crystal; symmetry; functional; result
Cs2KAlCl6; Fm-3m; r2SCAN+rVV10; band centre from the valence band top (filled shells, Cl 3p) -1.26 eV
BiZrO4; P-1; r2SCAN; "mean Bader basin volume (Bi) 14.9 Å³; mean Bader basin volume (Zr) 10.3 Å³; mean Bader basin volume (O) 13.6 Å³"
sodium stannate trihydrate; R3̄; r2SCAN+rVV10; "nearest neighbours (O–H) 0.97 Å; nearest neighbours (Sn–O) 2.07 Å; nearest neighbours (Na–O) 2.36 Å"
Cs1 Ga3 Rb1; I4/mmm; r2SCAN shifted to the HSE06 gap; "computed onset above band gap 0.85 eV; onset of direct absorption at 10 per μm 1.31 eV; direct absorption at 589 nm 51 per μm; efficiency of an ideal solar cell 0.5 μm thick by direct absorption 1.7 %"
Bi1 Ga1 Hf2 Pd2; I4̄2d; r2SCAN; electron effective mass 0.55 m_e
Ir4 Mg3 Sn1; Pmmm; r2SCAN; "reflectance (450 nm) 49 %; reflectance (550 nm) 53 %; reflectance (633 nm) 52 %; reflectance (650 nm) 52 %"
ordered NaMg₀.₅Zn₀.₅Sb; Ibam; r2SCAN+rVV10; "electron density of states mass 0.40 m_e; effective density of conduction states at 300 K 6.4e+18 per cm³; distance to the next conduction band 0.63 eV; hole mass 0.39 m_e; hole density of states mass 1.6 m_e; effective density of valence states at 300 K 5.3e+19 per cm³"
Cs3Rb4NaCl8; R-3m; r2SCAN+rVV10; "nearest neighbours (Na–Cl) 3.13 Å; nearest neighbours (Rb–Cl) 3.23 Å; nearest neighbours (Cs–Cl) 3.38 Å"